NH3* → NH2* + H* on acac-precovered Rh(211) (1.7 acac/nm²) (1.78 nm² cell, acac: acetylacetonate) was studied in RPBE//rev-vdW-DF2 (remark: not checked against measurements), where its reaction energy for separately adsorbed reactants and products equals -0.05 eV.

Within DD-RSH-CAM, P at the Se position (P(Se)) in triclinic ordered GeSe0.75S0.25 (P-1, triclinic) (ordered compound, not a random alloy, Wyckoff site 2i, 3 × Ge at d_avg = 2.56 Å) (remark: a charge may not be stable; a further charge may be stable; this method missed its lab check) is found to have a highest stable charge state of 1 e and a lower limit of the stable charge states of -1 e.